* La3B2C2As2 in C2/m, monoclinic: r²SCAN DOS within ~0.2 eV of E_F 0.254 states/eV per atom